Hf2CN(010) [No. 12], 6.5 Å film by GGA-PBE (remark: doubtful) -> density of states within about 0.2 eV of the Fermi energy 0.565 states/eV per atom
rock salt scandium phosphide(110), 5.6 Å film by DFT-LDA -> density of states within about 0.2 eV of the Fermi energy 0.447 states/eV per atom
C54 TiGe2 [Fddd], (100) surface, 6.2 Å film by DFT-LDA -> density of states within about 0.2 eV of the Fermi energy 0.882 states/eV per atom
L12 TaCo3(111) [No. 221], 8.3 Å film by WC -> density of states within about 0.2 eV of the Fermi energy 1.580 states/eV per atom
W2MoSi6(100) [No. 12], 11.8 Å film by DFT-LDA -> density of states within about 0.2 eV of the Fermi energy 0.330 states/eV per atom
gamma-MoC [P-6m2], (11-20) surface, 8.8 Å film by DFT-LDA -> density of states within about 0.2 eV of the Fermi energy 0.449 states/eV per atom
Hf2Se3Te [No. 8], two-dimensional crystal, 2 layers by vdW-DF-C09 (remark: doubtful) -> density of states within about 0.2 eV of the Fermi energy 0.096 states/eV per atom
PdNiAlBi [Pmn21] by GGA-PBE -> density of states within about 0.2 eV of the Fermi energy 0.507 states/eV per atom
IrAl, slab model of the (110) surface, about 11 Å thick, with Zr for the outermost Al by r²SCAN -> density of states within about 0.2 eV of the Fermi energy 0.463 states/eV per atom
LiAg2Cd(110) [No. 123], 9.1 Å film by PBE+D3(BJ) -> density of states within about 0.2 eV of the Fermi energy 0.380 states/eV per atom
KHg2, slab model of the (110) surface, about 9 Å thick, with Au for the outermost Hg by DFT-LDA -> density of states within about 0.2 eV of the Fermi energy 0.351 states/eV per atom
NiAuSn8 [C222], (010) surface, 11.4 Å film by GGA-PBEsol (remark: doubtful) -> density of states within about 0.2 eV of the Fermi energy 0.456 states/eV per atom
fluorite-type CoSi2 [Fm-3m], (111) surface, 15.3 Å film by GGA-PBEsol -> density of states within about 0.2 eV of the Fermi energy 0.470 states/eV per atom
ZrWC2, slab model of the (11-20) surface, about 9 Å thick (on the ordered crystal's own axes), with V for the outermost W by GGA-PBEsol -> density of states within about 0.2 eV of the Fermi energy 0.369 states/eV per atom, spin polarization ratio near the Fermi energy 28.99 %, largest local magnetic moment (spin contribution) 0.411 μ_B
TaSnS4 [No. 10], two-dimensional crystal, 2 layers by DFT-LDA -> density of states within about 0.2 eV of the Fermi energy 0.403 states/eV per atom
L12 Au3Cu(111), 4.6 Å film by PBE+D3 (remark: doubtful: the k-mesh, or the interpolation on it, may be too coarse) -> density of states within about 0.2 eV of the Fermi energy 0.313 states/eV per atom